crystal & space group & case & functional & remark & result \\
\hline
Sr$_{2}$HfTiO$_{6}$ & P4/mmm, tetragonal & - & DFT-PBEsol & doubtful: the cells may differ in a second way, such as a distortion that only some of them made, so their differences needn't come from the stated change & density 6.447 g/cm³; mean distance to the nearest neighbour 2.137 Å \\
spinel AlV$_{2}$O$_{4}$ & Fd-3m, cubic & relaxed from Imma & DFT-PBEsol & not the ground state & net moment 0.15 μB per atom \\
SrAl$_{2}$HfO$_{6}$ & P4/mmm, tetragonal & - & HSE03 & - & computed band gap 3.26 eV \\
CuZn$_{3}$O$_{4}$ & Cm, monoclinic & - & DFT-PBEsol & - & net moment 0.11 μB per atom \\
AgYNF & P3m1, trigonal & - & PBE+D3(BJ) & - & volume 16.6 Å³ per atom \\
IrCo$_{2}$Ag & P4/mmm, tetragonal & - & vdW-DF-cx & - & net moment 1.10 μB per atom \\
In$_{2}$Al$_{2}$P$_{3}$Sb & Amm2, orthorhombic & Ima2 atomic arrangement & PW91 & doubtful: it includes the strain energy of another functional's geometry & energy relative to the Cmm2 order 8.481 meV/atom \\
silver gallium telluride & R3m, rhombohedral & cell parameters taken from AgAlTe$_{2}$ & DFT-PBE & - & mean distance to the nearest neighbour 2.678 Å; mean distance from the Ga site to its 4 nearest neighbours 2.760 Å \\
PbCd$_{2}$S$_{2}$Se & P3m1, trigonal & - & GW (G₀W₀@PBE) & - & computed band gap 1.71 eV \\
CaAgAs & P-62m, hexagonal & - & PET-MAD-S 1.6 (machine-learned potential) & - & lowest optical phonon at the zone centre (negative if imaginary) 73.39 cm⁻¹ \\
KBiHf$_{2}$O$_{6}$ & Amm2, orthorhombic & +2.4% isotropic strain within the (001) plane & DFT-PBE & doubtful & mean electron mass 1.14 electron masses \\
Y2InN3 & P-3m1 & on the lattice of Sc2InN3 & DFT-PBEsol & - & bulk modulus 330 GPa \\